Calculated properties

DFT (r2SCAN) predicts that TiW2Ta3 in P3m1, trigonal has a volume per atom of 17.0 Å^3/atom.
DFT (r2SCAN) gives RbY2TlS4 in P-6m2 (on the lattice of RbY2TlSe4) an average nearest-neighbor distance ⟨dNN⟩ of 2.984 Å and an average nearest-neighbor distance at the 3-coordinate S site of 2.828 Å.
DFT-PBEsol predicts that CuTiZr2 in P4/mmm, tetragonal has a volume per atom of 18.1 Å^3/atom.
DFT (r2SCAN) predicts that BiYLu2O6 in R3, rhombohedral has a volume per atom of 14.5 Å^3/atom.
DFT (r2SCAN) predicts that SrMgAgSn2 in I-4m2 has a lowest Γ-point phonon frequency excluding acoustic modes (imaginary reported as negative) of 40.93 cm⁻¹.
DFT (r2SCAN) predicts that TlPd5As in P4/mmm (remark: without LO-TO splitting) has a highest Γ-point phonon frequency of 226 cm⁻¹.
DFT (r2SCAN) predicts that Ga2AuPdCa in I-4m2, tetragonal has a ρλ along the c-axis of 13.90 10⁻¹⁶ Ω m².
DFT (r2SCAN) predicts that SnNi4SiO8 in F-43m, cubic (under 2 GPa pressure) has a magnetic moment of 0.57 Bohr magnetons per atom.
DFT (r2SCAN) gives HgAcO6I in P312, trigonal (+3% (0001) biaxial strain, out-of-plane dimension fixed) an elastic strain energy of 25.14 meV/atom and an average in-plane normal stress (+ tensile, − compressive) of 7.987 GPa.
DFT-PBEsol gives TaTi3Mo4 in Pmmm a bulk modulus B0 of 198 GPa.
PET-OMat-S (machine-learned potential) gives CuIrW in P4/nmm, tetragonal an enthalpy of formation of -0.04 eV atom⁻¹.
MGGAC gives Rb2PdF3I in Amm2 an electron effective mass m* of 1.22 mₑ.
PET-OMAD-S (machine-learned potential) gives Hg2Cd3MgTe6 in P3m1, trigonal a lowest Γ-point phonon frequency excluding acoustic modes (imaginary reported as negative) of 14.10 cm⁻¹.
MACE-MPA-0 (machine-learned potential) gives AuNi4Hf in F-43m, cubic an enthalpy of formation of -0.44 eV atom⁻¹.
hybrid DFT (HSE06) predicts that Ta2Hf3VC3 in P3m1 has a theoretical E_gap of 0.00 eV.
DFT (r2SCAN) predicts that GaMo2C in P-6m2, hexagonal has an enthalpy of formation of -0.09 eV atom⁻¹.
DFT-PBEsol gives ZnMn3C in Pm-3m, cubic a volume per atom of 10.8 Å^3/atom.
vdW-DF-cx predicts that L21 SnCo2Nb has an electronic DOS in a window of about ±0.2 eV centered on the Fermi energy of 1.270 states/eV per atom, a mean Fermi velocity ⟨vF⟩ of 1.596 10⁵ m/s, a spin polarization P close to the Fermi level of -61.43 % and a maximum atom-resolved spin moment of 0.803 μB.
DFT (LDA) gives Zn3Cd2In2S8 in F222 (-2.4% biaxial strain in the (001) plane) a theoretical E_gap of 1.19 eV.
HSEsol gives Hg2Mg3Te5 in R3m, rhombohedral a theoretical direct band gap of 1.180 eV.
DFT (LDA) predicts that LaMgNO in P4/mmm, tetragonal (remark: doubtful: it includes the strain energy of another functional's geometry) has an enthalpy of formation of -1.96 eV atom⁻¹.
Experiment gives ZnO (hexagonal) a band gap of 3.3 eV (4 K, direct). PBE0 predicts that zinc(II) oxide (ZnO) in P3m1, trigonal has a theoretical E_gap of 3.09 eV.
DFT-PBEsol gives CaBaF4 in I41/amd, tetragonal a bulk modulus B0 of 71 GPa.
r2SCAN+D3(BJ) gives VF2Cl2 in P2/c, monoclinic (under 6 GPa pressure) a lowest Γ-point phonon frequency excluding acoustic modes (imaginary reported as negative) of 99.16 cm⁻¹.